Relaxed structures from a DFT study of a free-standing (001) film of 6 cation layers cut from monoclinic (P21/c) HfO2; with 1 HF taken up on each face per 26 Å² cell

They can include metastable forms, forms that only their symmetry keeps from distorting, and reference structures, such as a clean host or a free molecule. Many lattices were held, and may come from another functional. Learned potentials proposed many of the starting structures, and made any amorphous part.

A film (2 F, 2 H, 12 Hf and 24 O atoms), relaxed in r2SCAN+rVV10:
40
Lattice="5.0868 0 0 0 5.1829 0 0 0 30.2" pbc="T T F"
F 3.847 3.86 7.002
O 4.401 1.294 7.204
H 0.576 5.067 7.187
O 1.194 4.426 7.605
Hf 3.022 0.251 8.122
Hf 0.009 2.773 8.368
O 1.774 1.787 8.648
O 3.577 3.965 9.472
O 4.051 1.3 9.728
O 0.783 3.481 10.311
Hf 2.476 2.413 10.634
Hf 4.709 4.972 11.083
O 1.344 0.871 11.323
O 3.129 3.854 12.054
O 3.632 1.348 12.284
O 0.351 4.336 12.969
Hf 2.078 0.234 13.241
Hf 4.267 2.815 13.676
O 0.913 1.755 13.934
O 2.705 3.944 14.651
O 3.208 1.267 14.87
O 4.999 3.448 15.583
Hf 1.643 2.387 15.842
Hf 3.839 4.977 16.274
O 0.487 0.854 16.531
O 2.278 3.856 17.246
O 2.784 1.354 17.468
O 4.568 4.345 18.182
Hf 1.214 0.217 18.433
Hf 3.416 2.823 18.886
O 0.051 1.738 19.155
O 1.874 3.947 19.833
O 2.339 1.264 20.05
O 4.205 3.466 20.811
Hf 0.731 2.273 21.102
Hf 3.013 5.017 21.379
O 4.652 0.843 21.765
O 1.748 3.663 22.434
F 2 1.173 22.594
H 2.06 3.167 23.198
